Calculated properties

Crystal & Symmetry & System & Method & Remark & Result & experimental value \\
\hline
monoclinic LuCo3O6 & C2/m & - & r²SCAN & - & mass per unit volume 7.10 g/cc; formation energy with respect to competing phases 14 meV atom⁻¹; atomization energy per atom 5.50 eV atom⁻¹ & - \\
monoclinic polonium(II) bromide & P2_1/c & - & r2SCAN+rVV10 & - & Fröhlich electron–LO-phonon coupling constant α for the conduction band 1.90; electron Fröhlich polaron binding energy E_pol 33.3 meV; Fröhlich αh 2.26; Eb of the large hole polaron 41.2 meV; average LO phonon energy 18 meV; static relative permittivity εs entering the polaron model 15.5 & - \\
cubic In7GeIrO8 & F-43m & - & Boltzmann equation in r2SCAN & - & mean κ_lat at T = 300 K obtained by solving the phonon Boltzmann equation with r2SCAN force constants 5.56 W m⁻¹ K⁻¹ & - \\
hexagonal Zr5NiBi3 & P6_3/mcm & - & a learned potential, at 300 K with vibrations, on a structure that the potential relaxed and DFT didn't & - & volume at 300 K from a machine-learned potential including vibrational effects 21.42 Å³ per atom & - \\
tetragonal La2NiPd5 & P4/mmm & - & PBEsol with the coupling to phonons & - & electronic specific heat coefficient γ 5.76 mJ/(mol K²) & - \\
LuNiP & P-6m2 & wavelength: 633, thickness: 10 & PBE, from the optical spectrum & - & free-carrier plasma energy 4.37 eV & - \\
Ca5Al2Sb6 & Pbam & - & r²SCAN & - & mass per unit volume 4.29 g/cc; formation energy with respect to competing phases -17 meV atom⁻¹; atomization energy per atom 3.48 eV atom⁻¹ & density = 4.31 g/cm³ (theoretical density from unit cell) \\
epsilon-dititanium nitride & P4_2/mnm & - & PBEsol & - & product λ⟨ω²⟩ of EPC constant and mean square phonon frequency 537 meV²; logarithmic average phonon frequency ω_log 33.8 meV & - \\
orthorhombic BaTh2Se4S2 & Immm & - & r2SCAN+rVV10 & - & formation energy from the elements -1.96 eV atom⁻¹ & - \\
orthorhombic beryllium carbonate & Ama2 & - & r2SCAN+rVV10 & - & formation energy from the elements -2.07 eV atom⁻¹ & BeCO3 (phase not stated): formation enthalpy = -1025.1 kJ/mol (298.15 K) \\
orthorhombic Cs4K2(O2)3 & Immm & - & r²SCAN & - & mass per unit volume 4.02 g/cc; formation energy with respect to competing phases 28 meV atom⁻¹; atomization energy per atom 2.92 eV atom⁻¹ & - \\
tetragonal Sr2Be5P7 & P-4m2 & - & r²SCAN & - & frequency of the highest optical mode at q = 0 neglecting LO–TO splitting 580 cm^-1; wavenumber of the softest optical phonon 41 cm^-1; Sr vibrational wavenumber (in phase with its own images) 55 cm^-1 & - \\
orthorhombic Ca2Pd2Cu & Immm & - & r²SCAN & - & formation energy from the elements -0.57 eV atom⁻¹ & - \\
tetragonal LiNiH & P4/mmm & - & r²SCAN & the magnetic order is undecided & magnetic moment 0.03 μB/atom & - \\
CsNb(PO4)2 & C2/m & - & HSE06 & - & computed band gap 4.26 eV & - \\
tetragonal potassium diiodoaurate(I) & P4/mbm & - & PBEsol & - & formation energy from the elements -0.70 eV atom⁻¹ & - \\
tetragonal Ni6SiTe2 & I4mm & - & r²SCAN & - & width of the spectral range with hyperbolic behavior 0.00 eV; metric chroma (C*) 12; L* 80; CIELAB a* 0.00; color coordinate b* 12; smallest principal plasma frequency ħω_p 2.20 eV & - \\
cubic Na3PSe4 & I-43m & - & self-consistent phonons (a learned potential corrected by r2SCAN, on DFT's structure as the potential relaxed it when warm) & - & onset temperature of phonon stability (SCPH, ML potential corrected to r²SCAN) 450 K; SCPH static frequency of the lowest cell-doubling phonon at 300 K with an r2SCAN-corrected MLIP -12 cm^-1; lowest static optical phonon frequency at Γ (SCPH, r²SCAN-corrected potential, 300 K) 64 cm^-1; static frequency of the lowest zone-center optical phonon, if polar, at 300 K (SCPH, r2SCAN-corrected potential) 64 cm^-1; static ω_min in the supercell (SCPH, r2SCAN-corrected ML potential, T = 300 K) -12 cm^-1; SCPH anharmonicity parameter σ at T = 300 K with an interatomic potential corrected to the r2SCAN level 0.26 & - \\
orthorhombic K2PdS2 & Immm & - & r2SCAN+rVV10 & - & atomic volume 23.6 Å³ per atom & - \\
cubic Ba2BrCl3 & Pn-3m & - & r2SCAN+rVV10 & - & atomic volume 33.6 Å³ per atom & - \\
monoclinic tellurium(I) iodide & C2/m & - & HSE06 & - & computed lowest direct bandgap 0.98 eV & TeI (α, P-1): optical gap = 1.0 eV (powder, diffuse reflectance) \\
orthorhombic LiBaYTe3 & Cmcm & - & r²SCAN & - & magnetic moment 0.00 μB/atom & - \\
LiSi2P3 & Imm2 & - & PBEsol & - & isochoric thermal pressure coefficient γV at 300 K calculated with PBEsol 0.86 MPa/K & - \\
tetragonal Na2CuBN2 & I4/mmm & - & HSE06 & - & atomic volume 13.7 Å³ per atom & - \\
trigonal SrSn2P2 & P-3m1 & - & HSE06 & - & computed lowest direct bandgap 0.68 eV; mass per unit volume 4.63 g/cc & - \\
monoclinic dilead silicate & C2 & - & r²SCAN & - & computed band gap 3.30 eV & - \\
orthorhombic AgCuI2 & Pccm & - & r²SCAN & - & hole effective mass in the heaviest direction 1.42 m_e; VB1–VB2 splitting at the VBM 0.04 eV; minimum energy separation to the next conduction band for states near the CBM 1.21 eV; smallest separation ΔE_min to the next band for near-edge hole states 0.00 eV; r2SCAN-calculated average conduction-band effective mass parallel to the layers 0.25 m_e & - \\
trigonal Ti4GaN2H & P3m1 & - & PBEsol with the coupling to phonons & - & electronic specific heat coefficient γ 9.92 mJ/(mol K²) & - \\
tetragonal Rb4WRe2O12 & I-42d & - & r²SCAN & - & electronic contribution to the dielectric constant 2.35; lowest optical phonon frequency at Γ -10 cm^-1; ω_max(Γ) with LO–TO splitting 1006 cm^-1 & - \\
tetragonal MgTaN2 & I4_1/amd & - & r²SCAN & - & atomic volume 10.2 Å³ per atom & - \\
orthorhombic NdRh2BeB & F222 & - & r²SCAN & - & atomic volume 15.6 Å³ per atom & - \\
cubic thorium monoantimonide & Pm-3m & - & r²SCAN & - & formation energy from the elements -0.93 eV atom⁻¹ & - \\